Simulation summary

At the r²SCAN+rVV10 level, a neutral N atom on Si's site in H-covered Si(001)-2×1, strained by +3.0% in its plane (slab model with a 2.51 nm² lateral cell) (remark: this method missed its lab check) shows a ΔE$_{seg}$ (ninth layer to top layer, H of that site removed as ½ H$_2$), negative if favourable of -1.24 eV.